Calculated properties

HSE06 predicts that a Si dangling bond (three O back bonds) near the interface of SiO2 with the polar faces of 4H-SiC (4.6 Å into the amorphous SiO2 from interface 1, the Si face, (0001), of 4H-SiC against SiO2, total charge 0, reaction: Si-H + NH3 → Si-NH2 + H2) (remark: one path at one site in one model; an end point may not be fully relaxed; more than one step, with one saddle converged; not checked against measurements) has an Ea,rev of 2.38 eV.

LAK on r²SCAN geometries predicts that In2O3:F (Ia-3, [F] = 9.5×10²⁰ cm⁻³, 2.08% of O sites) (periodically repeated neutral dopants, lattice constants fixed at the undoped r2SCAN values, no SOC) (remark: not checked against measurements) has a band velocity at the Fermi surface normalized to the undoped band's (corrected for the dopant array's band folding) of 0.99, an unfolded-band spectral weight at kF of 98 %, a contribution of fluorine orbitals to the band on the Fermi surface (FS) of 0.5 % and a site-projected band weight at the Fermi surface (replaced atom, before doping) of 0.9 %.

ωB97M-V//r²SCAN+rVV10 predicts that the etch step HCl(g) → Cl (on 1 Al) + H (on 1 O) (HCl splitting its H-Cl bond, starting over Al and O) on clean (1-102) facet of α-Al2O3 (1.22 nm^2 surface supercell) (remark: not checked against measurements) has an adsorption energy E_ads prior to reaction, with negative values for exothermic adsorption of -0.56 eV and a reaction energy from the separated reactants to the product of -2.02 eV.

HSE06 on r²SCAN geometries gives an O atom (bonded to 1 In and 2 Zn; 3.97 Å from the defect) at an O vacancy holding one H (charge -1; as H on metal; the missing O was bonded to 1 In and 2 Zn; nearest metals Zn at 1.8 Å, Zn at 2.0 Å, In at 2.2 Å, In at 3.2 Å and Zn at 3.3 Å) in amorphous ternary oxide containing indium and zinc in a mole ratio of 1 to 2 (remark: such values missed their lab check; a learned potential made the glass; it may ionize in a larger cell; metals trap two of the electrons, and in HSE06 such forms are almost never as stable as charge +1) a ¹⁷O quadrupole coupling constant (C_Q) of 4.47 MHz.

ωB97X-D3(BJ) predicts that the transition state of the gas-phase reaction WF6 + SiH3OH → W(OSiH3)F5 + HF (singlet path; second reactant: a molecular model of a lone silanol, in its smallest model; surface modeled: silica) has a distance between the W and F atoms of the bond being broken of 2.21 Å, a MBO of the breaking W–F bond of 0.47, a distance between the H and O atoms of the bond being broken of 1.27 Å, a MBO of the breaking H–O bond of 0.35, an interatomic distance R(W-O) of the incipient bond of 2.01 Å and a Mayer bond order of the incipient W···O bond of 0.80.

HSE06 on r²SCAN geometries predicts that an In atom (bonded to 6 O; 3.92 Å from the defect) at an O vacancy (charge +2; the missing O was bonded to 1 In and 3 Zn; nearest metals Zn at 2.0 Å, Zn at 2.3 Å, In at 2.6 Å, Zn at 2.7 Å and Zn at 3.3 Å) in amorphous ternary oxide containing indium and zinc in a mole ratio of 1 to 3 (remark: such values missed their lab check, which had only other elements; a learned potential made the glass) has an indium-115 quadrupolar coupling C_Q of -130 MHz.

scalar-relativistic MP2 gives an isolated system of one neutral lutetium atom and one neutral platinum atom (lowest state identified, spin-unrestricted SCF) (remark: unlike r2SCAN's) a number of unpaired electrons (nα − nβ) at r = 0.9 Å of 1.

r²SCAN ΔSCF on r²SCAN+rVV10 geometries predicts that a surface Si atom (bonded to 3 Si, and to O of the adsorbate; 0.3 Å below the adsorbate-free surface's top heavy atom) beside reacted SiMe3(OH) (split into C3H9Si (on Si) and OH (on Si)) on bare (100)-oriented silicon surface with asymmetric dimers in a primitive (2×2) pattern (θ = 0.85 nm⁻²) (remark: its lab check passed, but had no case like this; other products may be lower) has a Si 2p3/2 binding energy (referenced to the vacuum level of the adsorbate-free surface, calibrated to one measured line) of 104.99 eV, a ΔBE(Si 2p3/2) vs. the substrate peak of 0.75 eV, an initial-state term of ΔEB(Si 2p3/2) relative to the substrate line of 0.40 eV and a Si 2p3/2 core-level shift from the substrate line (final-state part only) of 0.35 eV.

r²SCAN+rVV10 gives one N atom on free-standing pristine monolayer h-BN (at the transition state for passing through) (remark: bonds of the sheet break open; changing places with one of the sheet's atoms may be far easier; changing places with one of the sheet's atoms is probably far easier) a distance to the membrane center plane of 0.98 Å, a Bader charge on N of -1.14 e, a magnetic moment in the PAW sphere of N of 0.31 μB, a shortest distance from the guest N to the sheet's N of 1.36 Å, a shortest distance between the guest N and the B atoms of the sheet of 1.44 Å and a max. atomic displacement (sheet) of 1.68 Å.

LAK on r²SCAN geometries predicts that an O atom (bonded to 1 In, 1 Ga and 1 Zn; to 2 In and 1 Zn without the defect; 1.66 Å from the defect) at an O vacancy (charge +2; the missing O was bonded to 1 In, 1 Ga and 1 Zn; nearest metals Ga at 2.1 Å, In at 2.4 Å, Zn at 2.4 Å, Zn at 2.8 Å and In at 3.2 Å) in underdense amorphous InGaZnO4 of density 5.24 g/cm³ (remark: such values missed their lab check; a learned potential made the glass) has a ¹⁷O quadrupole coupling constant (C_Q) of 4.15 MHz.

r²SCAN+rVV10 predicts that a Si atom (in Cl2Si; bonded to 2 Cl, and to O and Si of the surface) of reacted SiCl2 (inserted into a surface Si-O bond) on amorphous SiO2 surface with OH at an areal density of 4.1 nm⁻² (θ = 0.69 nm⁻²) (remark: one small patch, and a learned potential made the glass; the surface is metastable, as it has a lower form; other products may be lower) has a shortest Si-Cl bond distance of 2.04 Å, a maximum Si–Cl bond length of 2.05 Å, an adsorbate–substrate bond distance d(Si–O) of 1.64 Å, a distance from Si to the surface Si atom it is bonded to of 2.40 Å and a z coordinate relative to the highest non-hydrogen atom of the slab without adsorbate of -1.2 Å.

r²SCAN gives an O atom (bonded to 1 In, 2 Ga and 1 Zn; 2.99 Å from the defect) at an O vacancy holding one H (charge -1; as H on metal; the missing O was bonded to 1 Ga and 2 Zn; nearest metals Ga at 1.5 Å, Zn at 1.7 Å, Zn at 1.8 Å, Zn at 2.7 Å and Ga at 3.3 Å) in amorphous In-Ga-Zn oxide (In:Ga:Zn = 1:3:6) (remark: not checked against measurements; a learned potential made the glass; metals trap two of the electrons, and in HSE06 such forms are almost never as stable as charge +1; without the cell's charged background, about 0.2 eV higher per unit of positive charge; with the core hole its sign may differ) an O 1s binding energy shift in the initial-state approximation, relative to the O mean in the pristine film of 0.14 eV and an initial-state O 1s core-level binding energy shift relative to the same atom in the defect-free structure of -0.17 eV.

DD-PBE0 on HSE06 geometries gives Fe at the Ga position next to a N-site vacancy in α-GaN (defect charge +2, total spin 2, approximate point group Cs) a total spin population on the Fe atoms of 3.70 electrons, a total spin population on the Ga atoms of -0.07 electrons and a total spin population on the N atoms of 0.37 electrons.

r²SCAN+rVV10 gives t-phase Hf0.5Zr0.5O2 (P42/nmc) with 12.5% Sb (cation-site basis) and 3.12% compensating O vacancies (O-site basis) (zero external stress, random alloy modelled by one Hf14Zr14Sb4O62 SQS) (remark: the tetragonal cell is distorted, and is tetragonal only on average) an effective CN of O of 3.2 and an average bond distance of O to its bonded neighbors of 2.134 Å.

r²SCAN gives the 12 O atoms (those within 4 Å of the defect) at an O vacancy holding one H (charge -1; as H on metal; the missing O was bonded to 2 In and 1 Ga; nearest metals Ga at 1.7 Å, In at 2.1 Å, Zn at 2.7 Å, In at 3.4 Å and Zn at 3.5 Å) in amorphous In-Ga-Zn oxide (In:Ga:Zn = 4:2:3) (remark: not checked against measurements; a learned potential made the glass; it may ionize in a larger cell; metals trap two of the electrons, and in HSE06 such forms are almost never as stable as charge +1; includes a lasting rearrangement of the glass; without the cell's charged background, about 0.2 eV higher per unit of positive charge) an average initial-state O 1s BE shift vs. the same atoms in the defect-free cell of -0.15 eV.

r²SCAN+SOC + Boltzmann transport with a constant mean free path predicts that Ni2Hf3Si3 (space group Cmcm, orthorhombic) (r2SCAN-relaxed structure, a < b < c) (remark: not checked against measurements) has a Δρ⊥/ρ0 (orbital, averaged over three axes, Bλ = 100 T·nm) of 1.6 %, a Δρ⊥/ρ0 (orbital, averaged over three axes, Bλ = 1000 T·nm) of 34 %, a longitudinal orbital MR ratio [ρ(B) − ρ(0)]/ρ(0) at Bℓ = 100 T nm, three-axis mean of 0.34 % and a longitudinal orbital MR ratio [ρ(B) − ρ(0)]/ρ(0) at Bℓ = 1000 T nm, three-axis mean of 7.1 %.

HSE06 on r²SCAN+rVV10 geometries gives layered hexagonal (held flat) GaN with Ca on 12.5% of the cation sites and Ti on 12.5% of the cation sites (stress-free, one quasi-random Ga36Ca6Ti6N48 cell) (remark: not checked against measurements) an energy above the wurtzite phase of 311.3 meV per formula unit.

r²SCAN+SOC + Boltzmann transport with a constant mean free path predicts that Tl2Sr (space group P6_3/mmc, hexagonal) (structure optimized with r2SCAN) (remark: the same calculation in r2SCAN missed its lab check) has a Hall carrier density at 295 K from the absolute value of the average Hall coefficient of 0.143 ×10²² cm⁻³ and a Hall mobility per nm of mean free path at 295 K of 7.67 cm²/Vs.

HSE06 on r²SCAN geometries gives an O atom (bonded to 2 In and 2 Zn at 2.02 to 2.21 Å) in amorphous In-Ga-Zn oxide (In:Ga:Zn = 1:1:2) (defect-free, quenched sample 6) (remark: such values missed their lab check; a learned potential made the glass) a ¹⁷O quadrupole coupling constant (C_Q) of -3.65 MHz.

RPBE predicts that silicon at the [1-10] tilt Σ11 (113) symmetric coincidence-site-lattice grain boundary in FCC Ir (0.86 nm² per solute atom) (remark: only its sign in r2SCAN was checked against measurements) has a free-surface minus interface segregation energy per solute atom (Rice-Wang, negative = embrittling), with the most stable site on either fracture surface of -1.19 eV.

B2GP-PLYP-D3(BJ)//ωB97X-D3(BJ) gives the gas-phase dissociative ionization e⁻ + SiH3(OiPr) → SiH3⁺ + OiPr + 2 e⁻ (remark: not checked against measurements) a 0 K thermochemical limit for the reaction of 12.78 eV.

a collision-limit estimate on PBE0-D3(BJ) gives the gas-phase reaction ZrEt(NMe2)3 → Zr(NMe2)3 + Et (remark: not checked against measurements) a maximum possible log10 k∞ at 200 °C, k∞ in s⁻¹ of -10.6, a maximum possible log10 k∞ at 300 °C, k∞ in s⁻¹ of -5.4 and a maximum possible log10 k∞ at 400 °C, k∞ in s⁻¹ of -1.8.

ωB97M-V//PBE0-D3(BJ) predicts that the gas-phase reaction TaI2 → TaI + I (remark: a ground state's spin is unsure; spin-orbit coupling is treated only roughly) has a bond dissociation enthalpy at 298 K of 361.9 kJ/mol, a reaction Gibbs free energy at 298 K and 1 bar of 326 kJ/mol, a reaction Gibbs free energy at 500 K and 1 bar of 300 kJ/mol and a reaction Gibbs free energy at 700 K and 1 bar of 274 kJ/mol.

rev-vdW-DF2//r²SCAN+rVV10 gives the reaction [C3H9O3Si]* + Hf(NMe2)4 → NMe2* + [C3H9O3Si]Hf(NMe2)3* (Hf(NMe2)4 = tetrakis(dimethylamido)hafnium) at a full inhibitor layer of trimethoxy(phenyl)silane (bound by SiPh(OMe)3 → SiC9H13O3* + ½ H2; 1.3 per nm²) on bare W(110) (1.48 nm² cell) (remark: not checked against measurements) a reaction energy before product desorption, relative to the separated reactants of -1.12 eV.